Relaxed structures from a DFT study of OH adsorbed on Si-terminated tetragonal WSi2(112) precovered with 12.9 O per nm²

They can include metastable forms and reference structures, such as a clean host or a free molecule. Learned potentials proposed many of the starting structures, and made any amorphous part.

A slab (HO17Si60W24), relaxed in rev-vdW-DF2 with the first 48 atoms held:
102
Lattice="12.8777 0 0 -3.2607 9.6582 0 0 0 25" pbc="T T F"
Si 3.079 3.092 6
Si 9.518 3.092 6
Si -0.154 6.311 6
Si 6.285 6.311 6
Si 3.051 9.531 6
Si 9.49 9.531 6
Si 5.51 2.3 6.67
Si 11.949 2.3 6.67
Si 2.276 5.519 6.67
Si 8.715 5.519 6.67
Si -0.957 8.739 6.67
Si 5.482 8.739 6.67
W 1.479 1.485 7.322
W 7.918 1.485 7.322
W 4.685 4.705 7.322
W 11.124 4.705 7.322
W 1.451 7.924 7.322
W 7.89 7.924 7.322
Si 3.887 0.671 7.973
Si 10.326 0.671 7.973
Si 0.654 3.89 7.973
Si 7.093 3.89 7.973
Si 3.86 7.109 7.973
Si 10.299 7.109 7.973
Si 3.085 3.098 8.643
Si 9.524 3.098 8.643
Si -0.148 6.317 8.643
Si 6.29 6.317 8.643
Si 3.057 9.537 8.643
Si 9.496 9.537 8.643
W 5.493 2.283 9.294
W 11.932 2.283 9.294
W 2.26 5.503 9.294
W 8.699 5.503 9.294
W -0.973 8.722 9.294
W 5.465 8.722 9.294
Si 1.462 1.468 9.946
Si 7.901 1.468 9.946
Si 4.668 4.688 9.946
Si 11.107 4.688 9.946
Si 1.435 7.907 9.946
Si 7.874 7.907 9.946
Si 3.893 0.676 10.616
Si 10.332 0.676 10.616
Si 0.66 3.896 10.616
Si 7.099 3.896 10.616
Si 3.866 7.115 10.616
Si 10.304 7.115 10.616
W 3.089 3.091 11.226
W 9.515 3.082 11.186
W -0.144 6.322 11.202
W 6.284 6.323 11.211
W 3.064 9.534 11.204
W 9.493 9.538 11.22
Si 5.496 2.344 12.041
Si 2.21 5.43 12.044
Si 8.694 5.567 12.007
Si 5.388 8.662 12.018
Si 11.856 2.228 12.051
Si -0.971 8.811 12.052
Si 8.025 1.502 12.541
Si 11.175 4.75 12.538
Si 4.794 4.752 12.526
Si 1.566 7.974 12.541
Si 1.615 1.59 12.646
Si 8.016 7.952 12.564
W 7.217 3.901 13.148
W 10.389 7.111 13.131
W 10.3 0.574 13.227
W 4.015 0.698 13.196
W 0.511 3.884 13.198
W 3.795 6.994 13.28
O 9.137 3.843 14.45
Si 5.669 8.517 14.49
O 5.914 0.731 14.629
O -0.589 7.097 14.563
Si 12.107 2.27 14.699
Si -2.802 8.953 14.683
O 12.209 0.532 14.793
Si 7.016 5.68 14.833
O 3.115 5.967 14.789
Si 9.702 5.429 14.942
Si -0.035 8.69 14.926
Si 9.455 2.233 14.975
Si 6.601 2.316 14.985
Si 3.847 2.408 15.101
Si 2.002 4.748 15.064
Si -0.388 5.461 15.076
O 6.141 7.03 15.102
O 4.05 8.356 15.083
O -1.49 9.264 15.646
O 10.876 2.477 15.838
O 2.848 3.5 15.773
O 8.332 5.853 15.816
Si 2.766 9.173 15.78
O 8.015 1.974 15.861
O 5.265 2.742 15.909
O 11.04 5.247 15.89
O 1.306 8.458 15.923
O 0.888 5.398 16.142
O 6.45 0.015 17.257
H 7.228 0.6 17.317

A slab (HO17Si60W24), relaxed in rev-vdW-DF2 with the first 48 atoms held:
102
Lattice="12.8777 0 0 -3.2607 9.6582 0 0 0 25" pbc="T T F"
Si 3.079 3.092 6
Si 9.518 3.092 6
Si -0.154 6.311 6
Si 6.285 6.311 6
Si 3.051 9.531 6
Si 9.49 9.531 6
Si 5.51 2.3 6.67
Si 11.949 2.3 6.67
Si 2.276 5.519 6.67
Si 8.715 5.519 6.67
Si -0.957 8.739 6.67
Si 5.482 8.739 6.67
W 1.479 1.485 7.322
W 7.918 1.485 7.322
W 4.685 4.705 7.322
W 11.124 4.705 7.322
W 1.451 7.924 7.322
W 7.89 7.924 7.322
Si 3.887 0.671 7.973
Si 10.326 0.671 7.973
Si 0.654 3.89 7.973
Si 7.093 3.89 7.973
Si 3.86 7.109 7.973
Si 10.299 7.109 7.973
Si 3.085 3.098 8.643
Si 9.524 3.098 8.643
Si -0.148 6.317 8.643
Si 6.29 6.317 8.643
Si 3.057 9.537 8.643
Si 9.496 9.537 8.643
W 5.493 2.283 9.294
W 11.932 2.283 9.294
W 2.26 5.503 9.294
W 8.699 5.503 9.294
W -0.973 8.722 9.294
W 5.465 8.722 9.294
Si 1.462 1.468 9.946
Si 7.901 1.468 9.946
Si 4.668 4.688 9.946
Si 11.107 4.688 9.946
Si 1.435 7.907 9.946
Si 7.874 7.907 9.946
Si 3.893 0.676 10.616
Si 10.332 0.676 10.616
Si 0.66 3.896 10.616
Si 7.099 3.896 10.616
Si 3.866 7.115 10.616
Si 10.304 7.115 10.616
W 3.081 3.102 11.238
W 9.53 3.08 11.195
W -0.153 6.313 11.193
W 6.275 6.328 11.228
W 3.065 9.528 11.192
W 9.494 9.539 11.219
Si 5.514 2.335 12.003
Si 2.162 5.462 12.04
Si 8.708 5.568 12.011
Si -0.966 8.779 12.019
Si 11.87 2.239 12.071
Si 5.37 8.668 12.083
Si 8.029 1.512 12.549
Si 4.834 4.719 12.544
Si 11.23 4.718 12.54
Si 1.591 1.517 12.595
Si 1.567 7.959 12.555
Si 8.015 7.965 12.578
W 3.995 0.675 13.126
W 7.215 3.901 13.131
W 10.416 7.097 13.127
W 10.296 0.584 13.266
W 0.584 3.79 13.259
W 3.768 7.032 13.274
O 5.853 0.746 14.523
O 9.102 3.864 14.478
O -0.529 7.08 14.55
Si 11.958 2.202 14.713
Si 3.636 2.476 14.719
Si 5.584 8.645 14.684
Si -2.778 8.936 14.701
Si 6.986 5.744 14.76
O 12.19 0.479 14.865
Si 6.458 2.326 14.941
Si 9.714 5.441 14.928
O 3.231 6.12 14.948
Si 0.018 8.677 14.928
Si 9.334 2.247 15.029
O 2.429 3.615 14.973
O 5.991 7.03 15.017
Si 2.854 8.785 14.962
Si -0.318 5.437 15.058
O -1.446 9.239 15.649
O 4.967 2.846 15.667
O 8.31 5.956 15.731
O 1.435 8.472 15.833
O 4.32 8.893 15.777
O 7.85 2.075 15.857
O 10.766 2.442 15.898
Si 2.442 5.063 15.893
O 11.076 5.238 15.851
O 0.895 5.464 16.203
H 4.071 4.399 17.279
O 3.179 4.783 17.308

A slab (HO17Si60W24), relaxed in rev-vdW-DF2 with the first 48 atoms held:
102
Lattice="12.8777 0 0 -3.2607 9.6582 0 0 0 25" pbc="T T F"
Si 3.079 3.092 6
Si 9.518 3.092 6
Si -0.154 6.311 6
Si 6.285 6.311 6
Si 3.051 9.531 6
Si 9.49 9.531 6
Si 5.51 2.3 6.67
Si 11.949 2.3 6.67
Si 2.276 5.519 6.67
Si 8.715 5.519 6.67
Si -0.957 8.739 6.67
Si 5.482 8.739 6.67
W 1.479 1.485 7.322
W 7.918 1.485 7.322
W 4.685 4.705 7.322
W 11.124 4.705 7.322
W 1.451 7.924 7.322
W 7.89 7.924 7.322
Si 3.887 0.671 7.973
Si 10.326 0.671 7.973
Si 0.654 3.89 7.973
Si 7.093 3.89 7.973
Si 3.86 7.109 7.973
Si 10.299 7.109 7.973
Si 3.085 3.098 8.643
Si 9.524 3.098 8.643
Si -0.148 6.317 8.643
Si 6.29 6.317 8.643
Si 3.057 9.537 8.643
Si 9.496 9.537 8.643
W 5.493 2.283 9.294
W 11.932 2.283 9.294
W 2.26 5.503 9.294
W 8.699 5.503 9.294
W -0.973 8.722 9.294
W 5.465 8.722 9.294
Si 1.462 1.468 9.946
Si 7.901 1.468 9.946
Si 4.668 4.688 9.946
Si 11.107 4.688 9.946
Si 1.435 7.907 9.946
Si 7.874 7.907 9.946
Si 3.893 0.676 10.616
Si 10.332 0.676 10.616
Si 0.66 3.896 10.616
Si 7.099 3.896 10.616
Si 3.866 7.115 10.616
Si 10.304 7.115 10.616
W 3.077 3.101 11.223
W 9.509 3.104 11.19
W -0.131 6.303 11.191
W 6.285 6.314 11.219
W 3.052 9.52 11.205
W 9.502 9.553 11.246
Si 5.495 2.329 12.018
Si 11.824 2.265 12.045
Si 8.708 5.601 12.039
Si 5.4 8.644 12.007
Si -0.954 8.749 12.018
Si 2.209 5.441 12.05
Si 1.659 1.448 12.509
Si 7.945 1.542 12.534
Si 4.786 4.744 12.569
Si 11.254 4.736 12.556
Si 1.591 7.927 12.561
Si 8.047 8.033 12.652
W 7.2 3.931 13.128
W 4.002 0.643 13.156
W 10.157 0.672 13.179
W 10.433 7.114 13.184
W 0.625 3.764 13.275
W 3.861 6.997 13.264
O 9.143 3.858 14.537
O -0.519 7.052 14.458
Si 5.709 8.607 14.49
O 5.815 0.819 14.678
Si 3.628 2.507 14.705
Si 2.311 5.418 14.678
O -0.072 2.625 14.761
O 2.496 3.713 14.832
Si 7.066 5.734 14.753
Si 6.39 2.448 14.944
O 5.998 6.984 14.93
Si 0.075 8.618 14.934
Si 9.773 5.421 14.968
Si -0.286 5.457 15.008
O 4.041 8.397 15.003
Si 11.654 1.454 15.058
Si 9.252 2.228 15.054
Si -2.673 8.75 15.088
O 4.924 2.963 15.65
O 12.478 0.185 15.774
O 8.355 5.953 15.768
Si 2.811 9.237 15.765
O 7.757 2.106 15.887
O -1.706 5.168 15.865
O 1.135 5.655 15.872
O 1.421 8.415 15.909
O -1.248 8.999 15.887
O 10.519 2.103 16.134
O 6.548 0.039 17.236
H 7.215 0.755 17.25

A slab (O16Si60W24), relaxed in rev-vdW-DF2 with the first 48 atoms held:
100
Lattice="12.8777 0 0 -3.2607 9.6582 0 0 0 25" pbc="T T F"
Si 3.079 3.092 6
Si 9.518 3.092 6
Si -0.154 6.311 6
Si 6.285 6.311 6
Si 3.051 9.531 6
Si 9.49 9.531 6
Si 5.51 2.3 6.67
Si 11.949 2.3 6.67
Si 2.276 5.519 6.67
Si 8.715 5.519 6.67
Si -0.957 8.739 6.67
Si 5.482 8.739 6.67
W 1.479 1.485 7.322
W 7.918 1.485 7.322
W 4.685 4.705 7.322
W 11.124 4.705 7.322
W 1.451 7.924 7.322
W 7.89 7.924 7.322
Si 3.887 0.671 7.973
Si 10.326 0.671 7.973
Si 0.654 3.89 7.973
Si 7.093 3.89 7.973
Si 3.86 7.109 7.973
Si 10.299 7.109 7.973
Si 3.085 3.098 8.643
Si 9.524 3.098 8.643
Si -0.148 6.317 8.643
Si 6.29 6.317 8.643
Si 3.057 9.537 8.643
Si 9.496 9.537 8.643
W 5.493 2.283 9.294
W 11.932 2.283 9.294
W 2.26 5.503 9.294
W 8.699 5.503 9.294
W -0.973 8.722 9.294
W 5.465 8.722 9.294
Si 1.462 1.468 9.946
Si 7.901 1.468 9.946
Si 4.668 4.688 9.946
Si 11.107 4.688 9.946
Si 1.435 7.907 9.946
Si 7.874 7.907 9.946
Si 3.893 0.676 10.616
Si 10.332 0.676 10.616
Si 0.66 3.896 10.616
Si 7.099 3.896 10.616
Si 3.866 7.115 10.616
Si 10.304 7.115 10.616
W 3.088 3.098 11.232
W 9.515 3.082 11.185
W -0.147 6.323 11.201
W 6.287 6.322 11.208
W 3.067 9.532 11.202
W 9.495 9.538 11.218
Si 11.858 2.231 12.045
Si 5.502 2.34 12.045
Si 2.193 5.447 12.036
Si 8.692 5.565 12.011
Si 5.401 8.663 12.011
Si -0.969 8.813 12.054
Si 8.026 1.498 12.548
Si 11.174 4.748 12.539
Si 4.816 4.751 12.529
Si 1.565 7.978 12.548
Si 8.019 7.952 12.562
Si 1.62 1.592 12.652
W 7.22 3.894 13.147
W 10.388 7.11 13.128
W 10.309 0.574 13.22
W 4.019 0.701 13.193
W 0.51 3.883 13.194
W 3.8 6.997 13.281
O 9.142 3.84 14.445
Si 5.676 8.532 14.501
O 5.886 0.716 14.634
O -0.608 7.098 14.554
Si 12.099 2.27 14.693
Si -2.817 8.952 14.676
O 12.193 0.531 14.777
Si 7.015 5.673 14.845
O 3.126 5.95 14.771
Si 9.702 5.422 14.943
Si -0.045 8.695 14.93
Si 9.453 2.229 14.982
Si 6.601 2.268 14.992
O 4.046 8.38 14.988
Si 3.856 2.405 15.105
Si 2.002 4.742 15.063
Si -0.388 5.467 15.073
O 6.156 7.037 15.094
O -1.51 9.273 15.634
O 8.023 1.97 15.847
O 10.878 2.479 15.836
O 2.848 3.496 15.771
O 8.335 5.846 15.82
O 5.271 2.748 15.909
O 11.043 5.244 15.888
O 1.278 8.474 15.922
Si 2.794 9.195 15.937
O 0.893 5.406 16.134
